First-principles data

compound  system  functional  remark  result
a free-standing (-101) film of 8 cation layers cut from monoclinic (P21/c) Hf0.5Zr0.5O2  Hf and Zr in alternate planes, with 1 NH3 taken up on each face per 35 Å² cell  HSE06 on r2SCAN+rVV10 geometries  this method missed its lab check; sensitive to the arrangement of H; the k-mesh can miss a band edge  ionization energy from the bulk VBM averaged over both surfaces 6.29 eV
M-phase (P21/c) HfO2 (-101) film with 8 layers of metal ions and vacuum on both sides  with 5 adsorbed H2O per face in a 35 Å² surface unit cell  one-shot HSE06 on r2SCAN+rVV10 orbitals and geometries  this method missed its lab check; some molecules are loosely bound and turn easily; sensitive to the arrangement of H; the k-mesh can miss a band edge  ionization energy from the bulk VBM averaged over both surfaces 6.69 eV
M-phase (P21/c) ZrO2 (-111) film with 6 layers of metal ions and vacuum on both sides  2 H2O per face per 44 Å² cell, with 2 La substituting Zr and 1 O vacancy in the same cell, dopants in cation layer 2  one-shot HSE06 on r2SCAN+rVV10 orbitals and geometries  not checked against measurements; sensitive to the arrangement of H; the k-mesh can miss a band edge  ionization energy (IE) on the side nearer the dopant atoms 6.89 eV; IE (face away from the dopants) 7.31 eV; electron affinity of the surface near the dopants 1.56 eV; depth of the conduction band minimum below the vacuum level of the far face 1.98 eV; calculated VBM–CBM gap (counting any surface states) 5.33 eV
vacuum-separated ZrO2 (001) slab containing 6 cation planes and constructed from the antipolar orthorhombic structure (space group Pbca)  each surface loses 2 O per 53 Å² cell and gains 2 F per O lost, hkl referred to a 10.1 × 5.3 × 5.1 Å cell  r2SCAN+rVV10  not checked against measurements; the k-mesh can miss a band edge  energy from the valence band maximum to the vacuum level (average of both surfaces) 8.43 eV; Eea averaged over the two sides 3.95 eV; calculated VBM–CBM gap (counting any surface states) 4.47 eV
free-standing rutile (P42/mnm) TiO2(110) slab with 6 cation layers  2×1 cell, bare, doped with 1 N for O and 1 F for O per 38 Å² cell, dopants in the second cation layer  r2SCAN+rVV10  not checked against measurements; the k-mesh can miss a band edge  ionization energy (IE) on the side nearer the dopant atoms 7.55 eV; IE (face away from the dopants) 7.55 eV; electron affinity of the surface near the dopants 5.26 eV; depth of the conduction band minimum below the vacuum level of the far face 5.26 eV; calculated VBM–CBM gap (counting any surface states) 2.29 eV